Computed values

compound; symmetry; theory; result
full-Heusler Fe2TiGe; -; r2SCAN; "electrons per atom (filled shells, Fe 3d) 7.1; band centre from the valence band top (filled shells, Fe 3d) -1.91 eV; electrons per atom (filled shells, Ti 3d) 3.0; band centre from the valence band top (filled shells, Ti 3d) -2.66 eV; electrons per atom (filled shells, Ge 4s) 1.3; band centre from the valence band top (filled shells, Ge 4s) -10.34 eV"
YPtGe2; Cmcm; r2SCAN; "electrons per atom (filled shells, Ge 4p) 2.9; band centre from the Fermi level (filled shells, Ge 4p) -3.90 eV"
Ca19Ag8N7; Fm-3m; r2SCAN; "electrons per atom (filled shells, Ag 4d) 9.9; band centre from the Fermi level (filled shells, Ag 4d) -4.67 eV; electrons per atom (filled shells, N 2p) 4.9; band centre from the Fermi level (filled shells, N 2p) -2.19 eV"
C16H12CdN6S4; P21/c; r2SCAN+rVV10; "electrons per atom (filled shells, Cd 4d) 10; band centre from the valence band top (filled shells, Cd 4d) -6.96 eV; electrons per atom (filled shells, C 2p) 2.5; band centre from the valence band top (filled shells, C 2p) -5.19 eV; electrons per atom (filled shells, N 2p) 3.5; band centre from the valence band top (filled shells, N 2p) -4.18 eV"
CsPd(SO4)2; P-1; r2SCAN; "electrons per atom (filled shells, O 2p) 4.8; band centre from the valence band top (filled shells, O 2p) -3.23 eV"
CuAuSe2S2; P21/m; r2SCAN; "electrons per atom (filled shells, Cu 3d) 9.7; band centre from the valence band top (filled shells, Cu 3d) -2.17 eV; electrons per atom (filled shells, Au 5d) 9.2; band centre from the valence band top (filled shells, Au 5d) -4.82 eV; electrons per atom (filled shells, Se 4p) 4.3; band centre from the valence band top (filled shells, Se 4p) -3.55 eV"
CoGa2TiO6; R3; r2SCAN+U; "electrons per atom (filled shells, Ti 3d) 1.8; band centre from the valence band top (filled shells, Ti 3d) -3.77 eV; electrons per atom (filled shells, O 2p) 5.0; band centre from the valence band top (filled shells, O 2p) -3.15 eV"
CaWON2; P1; r2SCAN; "electrons per atom (filled shells, W 5d) 3.4; band centre from the valence band top (filled shells, W 5d) -4.58 eV; electrons per atom (filled shells, O 2p) 5.1; band centre from the valence band top (filled shells, O 2p) -3.61 eV; electrons per atom (filled shells, N 2p) 4.2; band centre from the valence band top (filled shells, N 2p) -3.06 eV"
SrScBi2; R-3m; r2SCAN+rVV10; "electrons per atom (filled shells, Sc 3d) 1.7; band centre from the Fermi level (filled shells, Sc 3d) -1.19 eV; electrons per atom (filled shells, Bi 6s) 1.8; band centre from the Fermi level (filled shells, Bi 6s) -10.06 eV; electrons per atom (filled shells, Bi 6p) 4.2; band centre from the Fermi level (filled shells, Bi 6p) -1.44 eV"
Ba2InGaN; P21/m; r2SCAN+rVV10; "electrons per atom (filled shells, Ga 4s) 1.1; band centre from the Fermi level (filled shells, Ga 4s) -6.39 eV; electrons per atom (filled shells, Ga 4p) 1.9; band centre from the Fermi level (filled shells, Ga 4p) -2.33 eV; electrons per atom (filled shells, N 2p) 4.5; band centre from the Fermi level (filled shells, N 2p) -2.36 eV"
Y4FeIn; C2/c; r2SCAN; "electrons per atom (filled shells, In 5p) 2.6; band centre from the Fermi level (filled shells, In 5p) -1.57 eV"
MgMn2Ni9; P4/mmm; r2SCAN; "electrons per atom (filled shells, Mn 3d) 5.7; band centre from the Fermi level (filled shells, Mn 3d) -2.55 eV; electrons per atom (filled shells, Ni 3d) 8.9; band centre from the Fermi level (filled shells, Ni 3d) -2.00 eV"
C8H7BrO4; P21/c; r2SCAN+rVV10; "electrons per atom (filled shells, C 2p) 2.5; band centre from the valence band top (filled shells, C 2p) -5.02 eV; electrons per atom (filled shells, H 1s) 0.7; band centre from the valence band top (filled shells, H 1s) -4.77 eV; electrons per atom (filled shells, O 2p) 4.4; band centre from the valence band top (filled shells, O 2p) -3.81 eV"
Sc2RhCuAl4; Amm2; r2SCAN; "electrons per atom (filled shells, Sc 3d) 1.8; band centre from the Fermi level (filled shells, Sc 3d) -1.88 eV; electrons per atom (filled shells, Rh 4d) 8.5; band centre from the Fermi level (filled shells, Rh 4d) -3.01 eV; electrons per atom (filled shells, Cu 3d) 9.7; band centre from the Fermi level (filled shells, Cu 3d) -3.89 eV"
Hf2TiNiCu2Al3; Amm2; r2SCAN; "electrons per atom (filled shells, Cu 3d) 9.6; band centre from the Fermi level (filled shells, Cu 3d) -3.73 eV; electrons per atom (filled shells, Al 3p) 2.6; band centre from the Fermi level (filled shells, Al 3p) -3.19 eV"
Sr3Au2Ga9; Immm; r2SCAN; "electrons per atom (filled shells, Au 5d) 9.6; band centre from the Fermi level (filled shells, Au 5d) -5.02 eV; electrons per atom (filled shells, Ga 4s) 1.2; band centre from the Fermi level (filled shells, Ga 4s) -6.36 eV; electrons per atom (filled shells, Ga 4p) 2.3; band centre from the Fermi level (filled shells, Ga 4p) -3.09 eV"
Mg4TiNb3N8; R-3m; r2SCAN; "electrons per atom (filled shells, Ti 3d) 2.3; band centre from the Fermi level (filled shells, Ti 3d) -4.25 eV; electrons per atom (filled shells, Nb 4d) 3.2; band centre from the Fermi level (filled shells, Nb 4d) -4.80 eV; electrons per atom (filled shells, N 2p) 4.4; band centre from the Fermi level (filled shells, N 2p) -4.57 eV"
Sr3Rh3P; C2/m; r2SCAN; "electrons per atom (filled shells, Rh 4d) 8.7; band centre from the Fermi level (filled shells, Rh 4d) -2.13 eV; electrons per atom (filled shells, P 3p) 3.8; band centre from the Fermi level (filled shells, P 3p) -4.30 eV"
ScIr4B; P6/mmm; r2SCAN; "electrons per atom (filled shells, Sc 3d) 1.7; band centre from the Fermi level (filled shells, Sc 3d) -2.46 eV; electrons per atom (filled shells, Ir 5d) 7.9; band centre from the Fermi level (filled shells, Ir 5d) -3.40 eV; electrons per atom (filled shells, B 2p) 2.6; band centre from the Fermi level (filled shells, B 2p) -5.43 eV"
Sr2RhPd3Ga4; P-4m2; r2SCAN; "electrons per atom (filled shells, Rh 4d) 8.5; band centre from the Fermi level (filled shells, Rh 4d) -2.39 eV; electrons per atom (filled shells, Pd 4d) 9.3; band centre from the Fermi level (filled shells, Pd 4d) -3.52 eV; electrons per atom (filled shells, Ga 4s) 1.3; band centre from the Fermi level (filled shells, Ga 4s) -6.49 eV"
TiTa4Se8; P63/mmc; r2SCAN; "electrons per atom (filled shells, Ti 3d) 2.8; band centre from the Fermi level (filled shells, Ti 3d) -2.32 eV; electrons per atom (filled shells, Ta 5d) 4.0; band centre from the Fermi level (filled shells, Ta 5d) -2.88 eV; electrons per atom (filled shells, Se 4p) 4.4; band centre from the Fermi level (filled shells, Se 4p) -3.80 eV"
Ca5YPd6; Cmmm; r2SCAN; "electrons per atom (filled shells, Y 4d) 2.0; band centre from the Fermi level (filled shells, Y 4d) -2.45 eV; electrons per atom (filled shells, Pd 4d) 9.6; band centre from the Fermi level (filled shells, Pd 4d) -2.86 eV"
MgNi4Bi; F-43m; r2SCAN; "electrons per atom (filled shells, Ni 3d) 8.9; band centre from the Fermi level (filled shells, Ni 3d) -1.73 eV; electrons per atom (filled shells, Bi 6s) 1.8; band centre from the Fermi level (filled shells, Bi 6s) -11.68 eV; electrons per atom (filled shells, Bi 6p) 3.6; band centre from the Fermi level (filled shells, Bi 6p) -4.73 eV"
Ta5Nb4Pd; P4/mmm; r2SCAN; "electrons per atom (filled shells, Ta 5d) 3.9; band centre from the Fermi level (filled shells, Ta 5d) -1.83 eV; electrons per atom (filled shells, Nb 4d) 4.3; band centre from the Fermi level (filled shells, Nb 4d) -1.77 eV; electrons per atom (filled shells, Pd 4d) 9.1; band centre from the Fermi level (filled shells, Pd 4d) -4.09 eV"